DFT results

DFT-r2SCAN predicts that a rutile vanadium dioxide(100) slab (slab thickness = 9.1 Å) has an average DOS within approximately ±0.2 eV of the Fermi level of 0.323 states/eV per atom, a DOS spin polarization near EF of 100 % and a largest atomic spin magnetic moment of 1.111 μ_B.
LDA (VWN) predicts that a molybdenum(111) slab (Im-3m, No. 229) (slab thickness = 4.6 Å) (remark: doubtful) has an average DOS within approximately ±0.2 eV of the Fermi level of 0.710 states/eV per atom.
PBE+D3(BJ) gives a sheet of Sr2CuO2I2 (I4/mmm) (3 layers) (remark: doubtful) an average DOS within approximately ±0.2 eV of the Fermi level of 0.149 states/eV per atom.
DFT-PBEsol predicts that a (311) slab of strontium (thickness ≈ 8 Å) has an average DOS within approximately ±0.2 eV of the Fermi level of 1.494 states/eV per atom.
DFT (LDA) predicts that a LaNiBN(100) slab (P4/nmm, No. 129) (slab thickness = 7.4 Å) has an average DOS within approximately ±0.2 eV of the Fermi level of 0.454 states/eV per atom.
DFT-r2SCAN gives a (001) film of CrB (about 9 Å thick) (remark: doubtful) an average DOS within approximately ±0.2 eV of the Fermi level of 0.566 states/eV per atom, a DOS spin polarization near EF of 18.41 % and a largest atomic spin magnetic moment of 2.356 μ_B.
DFT-PBEsol predicts that a LaNi2SiGe(110) slab (I4mm, No. 107) (slab thickness = 6.2 Å) has an average DOS within approximately ±0.2 eV of the Fermi level of 0.648 states/eV per atom.
DFT-PBE gives a CrMnTe2(110) slab (P4/mmm, No. 123) (slab thickness = 8.6 Å) an average DOS within approximately ±0.2 eV of the Fermi level of 0.512 states/eV per atom, a DOS spin polarization near EF of 23.29 % and a largest atomic spin magnetic moment of 4.133 μ_B.
SCAN gives a face-centered cubic titanium(110) slab (slab thickness = 10.0 Å) an average DOS within approximately ±0.2 eV of the Fermi level of 1.372 states/eV per atom.
RPBE gives a (11-20) slab of ordered InP0.5As0.5 (thickness ≈ 10 Å, indexed as {110} in the underlying cubic cell, Al substituted for the outermost In) an average DOS within approximately ±0.2 eV of the Fermi level of 0.457 states/eV per atom.
DFT-PBEsol gives the (001) surface of rock-salt TiN (Fm-3m) (18.9 Å film) an average DOS within approximately ±0.2 eV of the Fermi level of 0.394 states/eV per atom.
DFT-r2SCAN gives an ε-titanium monoxide(10-10) slab (slab thickness = 15.6 Å) an average DOS within approximately ±0.2 eV of the Fermi level of 0.348 states/eV per atom.
DFT-PBE predicts that a (111) slab of LaBi3 (≈9 Å thick, Bi → Sn substitution at the outermost Bi sites) (remark: doubtful) has an average DOS within approximately ±0.2 eV of the Fermi level of 0.682 states/eV per atom.
revPBE predicts that a rutile molybdenum dioxide(001) slab (P4_2/mnm, No. 136) (slab thickness = 4.0 Å) has an average DOS within approximately ±0.2 eV of the Fermi level of 0.271 states/eV per atom.
DFT-PBE predicts that a (111) film of AuIn2 (about 11 Å thick, with Si for the outermost In) has an average DOS within approximately ±0.2 eV of the Fermi level of 0.326 states/eV per atom.
revPBE predicts that MnCoPd2 (Pmmm, No. 47) has an average DOS within approximately ±0.2 eV of the Fermi level of 0.832 states/eV per atom, an average electron speed at the Fermi level of 3.046 10⁵ m/s, a DOS spin polarization near EF of -64.79 % and a largest atomic spin magnetic moment of 3.767 μ_B.